Calculated properties

α-cristobalite SiO₂(101) with a single-silanol surface concentration of 4.9 × 10¹⁴ cm⁻², reaction O-B(NMe2)2* + H2O → O-B(NMe2)(OH)* + HNMe2 (co-reactant's ligand exchange; following O-H* + B(NMe2)3 → O-B(NMe2)2* + HNMe2; the grafted B is bonded to one O of the surface), 1.63 nm² surface cell by HSE06-D3(BJ)//r2SCAN+rVV10 with a CCSD(T) cluster correction (remark: r2SCAN+rVV10 missed its lab check on barriers; a lower path may exist) → forward barrier from the adsorbed state 0.99 eV, energy of the activated complex with the isolated reactants taken as zero 0.29 eV, reverse activation barrier Ea,r with respect to the adsorbed products 1.22 eV